crystal & space group & functional & vibrational contribution to the free energy at 50 K [meV/atom] & vibrational contribution to the free energy at 100 K [meV/atom] & vibrational contribution to the free energy at 200 K [meV/atom] & vibrational contribution to the free energy at 298 K [meV/atom] & vibrational contribution to the free energy at 600 K [meV/atom] & vibrational contribution to the free energy at 1000 K [meV/atom] \\
\hline
Ni(NO3)3 & Ima2, #46 & r²SCAN+U & 102 & 100 & 89 & 72 & -10 & -167 \\
Rh2O3 (rhodium(III) oxide) & Pbcn, #60 & r²SCAN & 77 & 76 & 71 & 59 & -11 & -159 \\
Ba2Cu3O4F2 & I4/mmm, #139 & r²SCAN & 45 & 42 & 26 & 1 & -117 & -330 \\
Ti2Nb2C3 & C2/m, #12 & r²SCAN & 74 & 73 & 67 & 54 & -21 & -174 \\
Sr3AlP3 & Pnma, #62 & r²SCAN+rVV10 & 35 & 31 & 14 & -14 & -141 & -369 \\
La3BiO7 & Cmcm, #63 & r²SCAN & 51 & 49 & 36 & 15 & -89 & -285 \\
Ca2Sc2Si2O & I4/mmm, #139 & r²SCAN & 43 & 41 & 29 & 7 & -101 & -304 \\
AgNiF3 & Cmcm, #63 & r²SCAN+U & 43 & 40 & 25 & 0.0 & -116 & -328 \\
Pd2ZrO6 & P-31m, #162 & r²SCAN & 73 & 72 & 65 & 52 & -24 & -180 \\
ordered Ga0.5Al0.5Sb & P-4m2, #115 & r²SCAN+rVV10 & 31 & 27 & 6 & -25 & -164 & -407 \\
K2CdAu4S4 & Ibam, #72 & r²SCAN & 25 & 18 & -11 & -50 & -213 & -489 \\
B2 ZrOs & - & r²SCAN & 31 & 28 & 10 & -19 & -149 & -382 \\
Li2RuF6 & P42/mnm & r²SCAN & 59 & 57 & 48 & 30 & -62 & -240 \\
CaAgTeF & P4/nmm, #129 & r²SCAN & 26 & 20 & -4 & -38 & -189 & -448 \\
TmAgTe2 & P-3m1 & r²SCAN+rVV10 & 15 & 6 & -26 & -71 & -252 & -553 \\
HfFeSi & Pnma, #62 & r²SCAN & 43 & 40 & 27 & 4 & -109 & -315 \\